{"formula": "GeH2⁺ (weakly bound cluster of fragments) + OH + 2e⁻ product channel of electron collisions with GeH2(OH) in the gas phase", "xc": "r2SCAN-D4//ωB97X-D3(BJ)", "remark": "not checked against measurements", "thermochemical threshold at 0 K [eV]": 12.19}
{"formula": "CH2CO adsorbed on Ru(0001)", "xc": "RPBE//rev-vdW-DF2", "remark": "the same calculation in rev-vdW-DF2 missed its lab check", "binding energy to the surface (negative if bound) [eV]": -1.10, "formation energy relative to CH4(g), H2O(g) and H2(g) [eV]": 2.85}